Nb2CSb MAX phase in P63/mmc / HSE06 / lowest optical phonon at the zone centre (negative if imaginary) 92.03 cm⁻¹
NaBO2 in Cc / r2SCAN / lowest optical phonon at the zone centre (negative if imaginary) 47.20 cm⁻¹ / mean electronic relative permittivity 2.143 / long-wavelength refractive index (mean over directions) 1.464; vs measured: NaBO2 (R-3c): refractive index = 1.461 (at 589 nm, least principal value)
GdTeSe2O in P4/nmm, +1.2% shear strain between [100] and [001] / PET-OMat-S (machine-learned potential) / lowest optical phonon at the zone centre (negative if imaginary) 32.80 cm⁻¹
BaCu2SiSe2Te2 in C2 / PET-MAD-S 1.6 (machine-learned potential) / lowest optical phonon at the zone centre (negative if imaginary) 27.70 cm⁻¹
CdZnSi2SbP3 in P1, at 6 GPa / PBEsol / lowest optical phonon at the zone centre (negative if imaginary) 51.91 cm⁻¹
GeSb2Te4 in R3m / LDA / lowest optical phonon at the zone centre (negative if imaginary) 39.14 cm⁻¹
PbTi8Ge3 in Imm2, at 7.5 GPa / PBEsol / lowest optical phonon at the zone centre (negative if imaginary) 93.04 cm⁻¹
hexagonal Sb2Te, +1.5% biaxial strain in the (10-10) plane, other dimensions held / r2SCAN+D3(BJ) / lowest optical phonon at the zone centre (negative if imaginary) 19.66 cm⁻¹
Cu3NiMg2 in R-3m / optB88-vdW / lowest optical phonon at the zone centre (negative if imaginary) 99.08 cm⁻¹
Ru2TiHf in Fm-3m, -1.2% biaxial strain in the (001) plane / r2SCAN / lowest optical phonon at the zone centre (negative if imaginary) 184.0 cm⁻¹
Na3F2Cl in P-3m1 / PET-MAD-S 1.6 (machine-learned potential) / lowest optical phonon at the zone centre (negative if imaginary) 114.0 cm⁻¹
AuPtLaAg in R3m / PET-MAD-S 1.6 (machine-learned potential) / lowest optical phonon at the zone centre (negative if imaginary) 48.38 cm⁻¹
Pb2Sc3 in R-3m / HSE06 / lowest optical phonon at the zone centre (negative if imaginary) 12.54 cm⁻¹
chalcopyrite InCuTe2, -3% uniaxial strain along [100], other dimensions held / PET-OMAD-S (machine-learned potential) / lowest optical phonon at the zone centre (negative if imaginary) 41.57 cm⁻¹
NbTaN2 in P-62m / PET-OMAD-S (machine-learned potential) / lowest optical phonon at the zone centre (negative if imaginary) 155.8 cm⁻¹
Zr6CN5 in P4/mmm / SevenNet-l3i5 (machine-learned potential) / lowest optical phonon at the zone centre (negative if imaginary) 84.36 cm⁻¹
Pd10CoNi in I4/mmm / PBEsol / lowest optical phonon at the zone centre (negative if imaginary) 77.25 cm⁻¹
SrPb2S3 in Immm, on the lattice of Ba2SrS3 / HSE06 / lowest optical phonon at the zone centre (negative if imaginary) -98.85 cm⁻¹
InAl2Y6Mg3 in Immm, +4.5% shear strain between [010] and [001] / PBEsol / lowest optical phonon at the zone centre (negative if imaginary) 49.14 cm⁻¹
Lu2CuAu in Fm-3m, on the lattice of Y2CuAu / PBEsol / lowest optical phonon at the zone centre (negative if imaginary) 50.95 cm⁻¹
Al6P3AsSb2 in P3m1 / r2SCAN / lowest optical phonon at the zone centre (negative if imaginary) 40.81 cm⁻¹ / mean lattice thermal conductivity at 300 K 26.06 W/(m K) / lattice thermal conductivity across the c axis at 300 K 33.53 W/(m K) / mean lattice thermal conductivity at 300 K with a single isotope of each element 26.27 W/(m K)
ZnMgAg2As2 in P-4m2 / HSE06 / lowest optical phonon at the zone centre (negative if imaginary) 25.41 cm⁻¹
SnCu5 in R32 / PBEsol / lowest optical phonon at the zone centre (negative if imaginary) 79.71 cm⁻¹
Ac2SeSBr2 in P-4m2 / r2SCAN+D3(BJ) / lowest optical phonon at the zone centre (negative if imaginary) 56.62 cm⁻¹ / mean electronic relative permittivity 4.639 / long-wavelength refractive index (mean over directions) 2.154 / birefringence (extraordinary less ordinary index) -0.099
ZrYBa2O6 in C2/m / r2SCAN / lowest optical phonon at the zone centre (negative if imaginary) 41.13 cm⁻¹
Al4N3Sb in Pmm2 / PET-MAD-S 1.6 (machine-learned potential) / lowest optical phonon at the zone centre (negative if imaginary) 120.4 cm⁻¹
AlGaO3 in R32 / r2SCAN / lowest optical phonon at the zone centre (negative if imaginary) 198.2 cm⁻¹ / mean lattice thermal conductivity at 300 K 14.70 W/(m K) / lattice thermal conductivity across the c axis at 300 K 14.10 W/(m K) / lattice thermal conductivity along the c axis at 300 K 15.90 W/(m K) / mean lattice thermal conductivity at 300 K with a single isotope of each element 14.80 W/(m K)
W2InScN6 in Pm / HSE06 / lowest optical phonon at the zone centre (negative if imaginary) 57.60 cm⁻¹
Zn7S3Te4 in Imm2, +1.5% shear strain between [001] and [100] / Stillinger-Weber (force field) / lowest optical phonon at the zone centre (negative if imaginary) 44.33 cm⁻¹
Sn3GeSi in R3m, +1.8% shear strain between [1-100] and [0001] / MACE-MPA-0 (machine-learned potential) / lowest optical phonon at the zone centre (negative if imaginary) 22.05 cm⁻¹
Bi2Mn2Ba in I4/mmm / PBEsol / lowest optical phonon at the zone centre (negative if imaginary) 45.40 cm⁻¹
Na2KH3 in Immm / r2SCAN / lowest optical phonon at the zone centre (negative if imaginary) 69.78 cm⁻¹ / mean electronic relative permittivity 2.722 / long-wavelength refractive index (mean over directions) 1.650